According to HISS, InAg₈Au₂(001) (C2/m) (18.7 Å thick) (remark: doubtful: it includes the strain energy of another functional's geometry) has a surface energy of 1.07 J/m².

At the MACE-MPA-0 (machine-learned potential) level, ordered Mg₀.₄Cd₀.₆Te(100) (I4̄m2) (6.9 Å thick) shows a surface energy of 0.23 J/m².

At the LDA level, Al₄Ir₂Mn(0001) (R3̄m) (20.1 Å thick) (remark: doubtful: it includes the strain energy of another functional's geometry) shows a surface energy of 1.80 J/m².

According to PBEsol, InRh₂Np₂(100) (P4/mbm) (11.2 Å thick) has a surface energy of 1.65 J/m².

According to MACE-MPA-0 (machine-learned potential), Co₆Ta₂B(111) (Fm3̄m) (4.2 Å thick) has a surface energy of 2.44 J/m².

According to PBEsol+D3, SrTe₂(100) (I4/mcm) (10.4 Å thick) (remark: doubtful: it includes the strain energy of another functional's geometry) has a surface energy of 0.66 J/m².

At the HSE06 level, Sr₂Ba₂P₂O(100) (I4/mmm) (4.8 Å thick) (remark: doubtful: it includes the strain energy of another functional's geometry) shows a surface energy of 0.55 J/m².

According to PBEsol, Sn₃AgAu₃(101̄1) (R3̄) (12.9 Å thick) has a surface energy of 0.62 J/m².